| Compound | Space group | System | Theory | Remark | net spin magnetization integrated over the cell [Bohr magnetons] | Maximum site-projected spin moment [Bohr magnetons] |
|---|---|---|---|---|---|---|
| wurtzite-stannite MgCu$_{2}$SiSe$_{4}$ | - | antimony-for-silicon substitution (Sb$_{Si}$), site fraction 1/4 | DFT-PBEsol | doubtful | 0.346 | 0.040 |
| Cr4 Te8 V1 | P-3m1, no. 164 | bromine-for-tellurium substitution (Br$_{Te}$) (4-fold site), site fraction 1/16 | HSE12s | - | 28.2 | 3.644 |
| Cs1 F3 V1 | Pm-3m, no. 221 | neutral fluorine vacancy (Vac$_{F}$), cell size N$_{atoms}$ = 40 | DFT (LDA) | doubtful | 0.204 | 2.942 |
| CsNiC3N3S3 | P21/c | neutral N vacancy (site 2 of 3), 44-atom cell | DFT (r2SCAN) | doubtful: the cell isn't fully relaxed | 7 | 1.602 |